DFT results

At the r2SCAN+rVV10 level, Sn$_{8}$Ba$_{13}$Si$_{6}$P$_{22}$ [I$\bar{4}$2m, no. 121] shows a calculated band gap of 1.07 eV. According to r2SCAN+U+rVV10, HgCu$_{2}$Cs$_{3}$Cl$_{9}$ [P$\bar{3}$m1, no. 164] has a density of electronic states at ε$_{F}$ of 0.25 per eV per atom. At the r2SCAN+rVV10 level, PuLa$_{2}$Tl$_{3}$Te$_{6}$ [C2/m, no. 12] shows a 6s orbital population per Tl atom (occupied states) of 1.9, an occupied Tl 6s band center relative to the valence band maximum of -4.78 eV, a 6p orbital population per Tl atom (occupied states) of 1.0, a 5d orbital population per La atom (occupied states) of 1.8, a 4f orbital population per La atom (occupied states) of 0.2 and an occupied La 4f band center relative to the valence band maximum of -1.38 eV. According to r2SCAN shifted to the HSE06 gap, AgRb$_{4}$F$_{5}$ [I4, no. 79] has a long-wavelength index of refraction of 1.49, a high-frequency dielectric constant of 2.22, a refractive index at 589 nm of 1.50, a Δn(λ → ∞) of 0.003, a Δn(589 nm) of 0.004 and an Abbe number (ν$_{d}$) of 71. At the DFT-HSE06 level, Pu$_{2}$ThNa$_{3}$Se$_{6}$ [C2/m, no. 12] shows a calculated lowest direct bandgap of 0.37 eV. According to DFT-r2SCAN, PbKFr$_{2}$F$_{6}$ [Fm$\bar{3}$m, no. 225] has a formation energy per atom of -2.69 eV per atom. According to DFT-r2SCAN, In$_{2}$Mg$_{5}$Sr [Immm, no. 71] has a single-crystal elastic constant C44 of 11.0 GPa, a single-crystal elastic constant C55 of 32.2 GPa and a single-crystal elastic constant C66 of 29.2 GPa. According to r2SCAN shifted to the HSE06 gap, PaAg$_{2}$LiS$_{4}$ [P2/m, no. 10] has a long-wavelength index of refraction of 2.78, a high-frequency dielectric constant of 7.73, a refractive index at 589 nm of 3.28, a Δn(λ → ∞) of 0.316, a Δn(589 nm) of 0.502 and a photon energy hν at the 1 per micron onset of direct absorption of 1.84 eV. At the DFT-r2SCAN level, Ag$_{2}$Pt$_{3}$Ni [P$\bar{3}$m1, no. 164] shows a spectral reflectance R(λ) at 450 nm of 54 %, a spectral reflectance R(λ) at 550 nm of 61 %, a spectral reflectance R(λ) at 633 nm of 68 % and a spectral reflectance R(λ) at 650 nm of 69 %. According to DFT-r2SCAN, PdY$_{2}$N$_{2}$ [I4/mmm, no. 139] has a volume of 15.1 Å³ per atom. At the r2SCAN+rVV10 level, C$_{7}$H$_{14}$N$_{4}$O$_{3}$ [P$\bar{1}$, no. 2] shows a m*$_{h}$ (3° off [101]) of 3.8 mₑ, a m*$_{h}$ (7° off [110]) of 29 mₑ and a m*$_{h}$ (9° off [011]) of 36 mₑ. At the DFT-r2SCAN level, Ga$_{2}$Cu$_{2}$PdIrTi$_{2}$ [P$\bar{4}$m2, no. 115] shows an interband part of Im ε(ω) at a photon energy of 3 eV of 16 and an interband part of Im ε(ω) at a photon energy of 5 eV of 12. According to DFT-r2SCAN, Pt$_{9}$CoFe$_{2}$ [P4/mmm, no. 123] has an average Bader volume of Fe of 9.4 Å^3, an average Bader volume of Co of 9.8 Å^3 and an average Bader volume of Pt of 16.3 Å^3. According to r2SCAN+U, W$_{3}$V$_{5}$O$_{20}$ [P1, no. 1] has a width of the fully spin-polarized energy window below the VBM of 1.20 eV and a CBM offset between the two spin channels of 0.05 eV. According to DFT-r2SCAN, MnGeOS [P4/nmm, no. 129] has a volume of 16.4 Å³ per atom. At the DFT-r2SCAN level, NaLi3Pa4O12 [Im-3] shows an electric field gradient V$_{zz}$ at Na of 0.00 ×10²¹ V/m², an electric field gradient V$_{zz}$ at Li of 0.31 ×10²¹ V/m², a η$_{Q}$(Li) of 0.17, an unsigned quadrupole coupling constant (QCC) of Li of 0.296 MHz, a frequency of the uppermost Li NQR line of 0.149 MHz and an electric field gradient V$_{zz}$ at Pa of 1.40 ×10²¹ V/m².